DFT results

| compound | system | method | remark | potential energy (relative to the slab at rest and the projectile far away) [eV] |
|---|---|---|---|---|
| clean W(100) | one impact of a neutral 15 eV He atom, incident along the normal, on a line that passes 0.90 Å from W at the top and 1.31 Å from W 1.5 Å below the top, slab at 0 K, at the moment of the greatest force on the projectile | PBEsol on r²SCAN geometries | not checked against measurements; one trajectory, not a mean | 8.50 |
| clean Cu(111) | one impact of a neutral 25 eV Ar atom, incident along the normal, aimed at a point 0.1 Å from the middle of the widest gap between the top atoms, on a line that passes 1.36 Å from Cu at the top and 1.47 Å from Cu at the top, slab at 0 K, at the moment of the greatest force on the projectile | r2SCAN meta-GGA | not checked against measurements; one trajectory, not a mean | 13.14 |
| clean Mo(110) | one impact of a neutral 15 eV Ar atom, incident along the normal, aimed at a point 0.1 Å from the middle of the widest gap between the top atoms, on a line that passes 1.56 Å from Mo at the top and 1.72 Å from Mo at the top, slab at 0 K, at the moment of the greatest force on the projectile | r²SCAN+rVV10 on r²SCAN geometries | not checked against measurements; one trajectory, not a mean | 10.08 |
| bare monoclinic HfO2(-111) | one impact of a neutral 5 eV O atom, incident along the normal, aimed at a point 0.1 Å from the highest Hf atom, on a line that passes 1.69 Å from O at the top and 0.10 Å from Hf 0.9 Å below the top, slab at 0 K, at the moment of the greatest force on the projectile | r2SCAN meta-GGA | not checked against measurements; one trajectory, not a mean | 3.96 |
| initially clean Si(100)-p(2×2) buckled-dimer surface with F at a coverage of 13.5 × 10¹⁴ cm⁻² | one impact of a neutral 50 eV Ar atom, incident at 75° from the normal, on a line that passes 1.42 Å from F 0.9 Å above the top and 1.69 Å from F 0.3 Å above the top, slab at 0 K, at the moment of the greatest force on the projectile | HSE06 on r²SCAN geometries | not checked against measurements; one trajectory, not a mean | 4.17 |
| clean Pt(111) | one impact of a neutral 14.3 eV Xe atom, incident at 45° from the normal, on a line that passes 1.72 Å from Pt at the top and 1.99 Å from Pt at the top, slab at 0 K, at the moment of the greatest force on the projectile | PBEsol on r²SCAN geometries | not checked against measurements; one trajectory, not a mean | 3.17 |
| C(0001) (graphite) | one impact of a neutral 30 eV Ar atom, incident along the normal, aimed at a point 0.1 Å from the middle of the widest gap between the top atoms, on a line that passes 1.32 Å from C at the top and 1.36 Å from C at the top, slab at 0 K, at the moment of the greatest force on the projectile | r²SCAN+rVV10 on r²SCAN geometries | not checked against measurements; one trajectory, not a mean | 16.44 |
| rearranged form of amorphous SiO2 with F | one impact of a neutral 15 eV Ar atom, incident along the normal, aimed at a point 0.1 Å from the highest Si atom, on a line that passes 0.89 Å from F 0.8 Å above the top and 0.10 Å from Si 0.4 Å below the top, slab at 0 K, at the moment of the greatest force on the projectile | RPBE on r²SCAN geometries | not checked against measurements; one trajectory, not a mean; a learned potential made the glass | 4.86 |